Simulation summary

Compound & Symmetry & Case & Functional & Remark & Result \\
\hline
CClSb & I4mm, no. 107 & - & rVV10 & - & second-order elastic constant C$_{11}$ 6.13 GPa; second-order elastic constant C$_{12}$ 8.25 GPa; second-order elastic constant C$_{13}$ 2.20 GPa; second-order elastic constant C$_{33}$ 21.71 GPa; second-order elastic constant C$_{44}$ -2.46 GPa \\
CoPt$_2$TiGe$_2$ & P$\bar{6}$m2, no. 187 & - & r²SCAN & doubtful & second-order elastic constant C$_{11}$ 34.61 GPa; second-order elastic constant C$_{12}$ 366.2 GPa; second-order elastic constant C$_{13}$ 85.33 GPa; second-order elastic constant C$_{33}$ 349.9 GPa; second-order elastic constant C$_{44}$ -9.53 GPa \\
MnRu$_2$ & P$\bar{3}$m1, no. 164 & - & DFT-LDA & not the ground state; doubtful & second-order elastic constant C$_{11}$ 460.6 GPa; second-order elastic constant C$_{12}$ 294.1 GPa; second-order elastic constant C$_{13}$ 132.9 GPa; second-order elastic constant C$_{33}$ 544.3 GPa; second-order elastic constant C$_{44}$ 39.60 GPa; magnetocrystalline anisotropy energy (MAE, easy axis positive) 0.002 meV per atom \\
Pb2TaO4 & I4/mmm & - & MACE-MPA-0 (machine-learned potential) & doubtful: the cell is unstable against strain in DFT & second-order elastic constant C$_{11}$ 225.2 GPa; second-order elastic constant C$_{12}$ 73.06 GPa; second-order elastic constant C$_{13}$ 74.54 GPa; second-order elastic constant C$_{33}$ 143.0 GPa; second-order elastic constant C$_{44}$ -20.74 GPa \\
GaAu$_2$Ti & P4/mmm, no. 123 & - & SevenNet-l3i5 (machine-learned potential) & doubtful: it relaxed to a cell whose proportions differ from the given one's by over 8% & second-order elastic constant C$_{11}$ 106.2 GPa; second-order elastic constant C$_{12}$ 99.69 GPa; second-order elastic constant C$_{13}$ 70.61 GPa; second-order elastic constant C$_{33}$ 76.17 GPa; second-order elastic constant C$_{44}$ -9.84 GPa \\
Au$_4$ScAs$_2$ & P4$_2$/mnm, no. 136 & - & MACE-MPA-0 (machine-learned potential) & - & second-order elastic constant C$_{11}$ 50.53 GPa; second-order elastic constant C$_{12}$ 60.70 GPa; second-order elastic constant C$_{13}$ 55.66 GPa; second-order elastic constant C$_{33}$ 103.8 GPa; second-order elastic constant C$_{44}$ 0.75 GPa \\
InSnSb & I4mm & - & PET-OMat-S (machine-learned potential) & - & second-order elastic constant C$_{11}$ 27.21 GPa; second-order elastic constant C$_{12}$ 32.97 GPa; second-order elastic constant C$_{13}$ 26.92 GPa; second-order elastic constant C$_{33}$ 48.19 GPa; second-order elastic constant C$_{44}$ 7.96 GPa \\
CaBaNH & P6$_3$mc, no. 186 & - & r²SCAN & doubtful: the cell is unstable against strain in DFT & second-order elastic constant C$_{11}$ 66.66 GPa; second-order elastic constant C$_{12}$ 71.42 GPa; second-order elastic constant C$_{13}$ 25.09 GPa; second-order elastic constant C$_{33}$ 81.33 GPa; second-order elastic constant C$_{44}$ 28.26 GPa \\
AgCa$_4$O$_5$ & I4/m, no. 87 & - & MACE-MPA-0 (machine-learned potential) & - & second-order elastic constant C$_{11}$ 131.6 GPa; second-order elastic constant C$_{12}$ 102.0 GPa; second-order elastic constant C$_{13}$ 70.29 GPa; second-order elastic constant C$_{33}$ 196.2 GPa; second-order elastic constant C$_{44}$ 61.13 GPa \\
CuGaTi2S6 & R3 & - & MACE-MPA-0 (machine-learned potential) & - & second-order elastic constant C$_{11}$ 122.5 GPa; second-order elastic constant C$_{12}$ 57.32 GPa; second-order elastic constant C$_{13}$ 47.11 GPa; second-order elastic constant C$_{33}$ 119.1 GPa; second-order elastic constant C$_{44}$ 3.99 GPa \\
Ni$_2$CoPdGe$_2$ & P$\bar{6}$m2, no. 187 & - & PET-OMat-S (machine-learned potential) & - & second-order elastic constant C$_{11}$ 199.3 GPa; second-order elastic constant C$_{12}$ 248.5 GPa; second-order elastic constant C$_{13}$ 98.81 GPa; second-order elastic constant C$_{33}$ 253.7 GPa; second-order elastic constant C$_{44}$ 20.81 GPa \\
COTe & R3m, no. 160 & - & SevenNet-l3i5+D3(BJ) (machine-learned potential) & - & second-order elastic constant C$_{11}$ 11.93 GPa; second-order elastic constant C$_{12}$ 7.31 GPa; second-order elastic constant C$_{13}$ 18.73 GPa; second-order elastic constant C$_{33}$ 154.9 GPa; second-order elastic constant C$_{44}$ -0.64 GPa \\
TaHfF$_6$ & Fm$\bar{3}$m, no. 225 & lattice fixed to that of HfVF$_6$ & PET-OMat-S (machine-learned potential) & - & second-order elastic constant C$_{11}$ 264.1 GPa; second-order elastic constant C$_{12}$ 19.50 GPa; second-order elastic constant C$_{44}$ -24.20 GPa \\
In$_2$O$_2$Te & I4/mmm, no. 139 & - & SevenNet-0 (machine-learned potential) & doubtful: the cell is unstable against strain in DFT & second-order elastic constant C$_{11}$ 123.0 GPa; second-order elastic constant C$_{12}$ 102.9 GPa; second-order elastic constant C$_{13}$ 37.00 GPa; second-order elastic constant C$_{33}$ 78.48 GPa; second-order elastic constant C$_{44}$ -21.98 GPa \\
CuCa$_4$O$_5$ & I4/m, no. 87 & - & MACE-MPA-0 (machine-learned potential) & - & second-order elastic constant C$_{11}$ 52.04 GPa; second-order elastic constant C$_{12}$ 218.4 GPa; second-order elastic constant C$_{13}$ 73.02 GPa; second-order elastic constant C$_{33}$ 191.1 GPa; second-order elastic constant C$_{44}$ 68.44 GPa \\
ordered Zn$_{0.6}$Hg$_{0.4}$S$_{0.2}$Te$_{0.8}$ & R3m, no. 160 & lattice fixed to that of Cd$_3$Hg$_2$STe$_4$ & GGA-PBEsol & - & second-order elastic constant C$_{11}$ -43.91 GPa; second-order elastic constant C$_{12}$ 106.7 GPa; second-order elastic constant C$_{13}$ 11.93 GPa; second-order elastic constant C$_{33}$ 61.54 GPa; second-order elastic constant C$_{44}$ 6.68 GPa \\
Ga$_2$PbAu$_2$ & P6$_3$/mmc, no. 194 & - & r²SCAN & - & second-order elastic constant C$_{11}$ 95.60 GPa; second-order elastic constant C$_{12}$ 66.97 GPa; second-order elastic constant C$_{13}$ 61.59 GPa; second-order elastic constant C$_{33}$ 101.7 GPa; second-order elastic constant C$_{44}$ 15.17 GPa \\
NaOH & R3m, no. 160 & - & SevenNet-l3i5 (machine-learned potential) & doubtful: the cell is unstable against strain in DFT & second-order elastic constant C$_{11}$ 40.10 GPa; second-order elastic constant C$_{12}$ 51.05 GPa; second-order elastic constant C$_{13}$ 15.48 GPa; second-order elastic constant C$_{33}$ 44.53 GPa; second-order elastic constant C$_{44}$ 21.88 GPa \\
Sn$_2$NiCu$_2$Ag$_3$ & R3m, no. 160 & - & PET-OMat-S (machine-learned potential) & - & second-order elastic constant C$_{11}$ 95.39 GPa; second-order elastic constant C$_{12}$ 133.9 GPa; second-order elastic constant C$_{13}$ 64.18 GPa; second-order elastic constant C$_{33}$ 130.9 GPa; second-order elastic constant C$_{44}$ -37.94 GPa \\
CaPt4O8 & R-3m & - & PET-OMat-S (machine-learned potential) & - & second-order elastic constant C$_{11}$ -11.47 GPa; second-order elastic constant C$_{12}$ 287.2 GPa; second-order elastic constant C$_{13}$ 48.86 GPa; second-order elastic constant C$_{33}$ 66.38 GPa; second-order elastic constant C$_{44}$ -71.39 GPa \\
AuW$_3$ & Pm$\bar{3}$n, no. 223 & - & PET-OMat-S (machine-learned potential) & - & second-order elastic constant C$_{11}$ 459.8 GPa; second-order elastic constant C$_{12}$ 149.3 GPa; second-order elastic constant C$_{44}$ -10.07 GPa \\
CdSn$_3$S$_4$ & P$\bar{4}$3m, no. 215 & - & GGA-PBEsol & doubtful: the cell is unstable against strain in DFT & second-order elastic constant C$_{11}$ 42.13 GPa; second-order elastic constant C$_{12}$ 42.50 GPa; second-order elastic constant C$_{44}$ -36.66 GPa \\
Ta & Fm$\bar{3}$m, no. 225 & - & r²SCAN & doubtful: the cell is unstable against strain in DFT & second-order elastic constant C$_{11}$ 132.8 GPa; second-order elastic constant C$_{12}$ 232.8 GPa; second-order elastic constant C$_{44}$ 82.45 GPa \\
SrPbCl6 & R-3 & - & PET-MAD-S 1.6 (machine-learned potential) & - & second-order elastic constant C$_{11}$ 7.39 GPa; second-order elastic constant C$_{12}$ 4.78 GPa; second-order elastic constant C$_{13}$ 9.70 GPa; second-order elastic constant C$_{33}$ 55.90 GPa; second-order elastic constant C$_{44}$ 4.93 GPa \\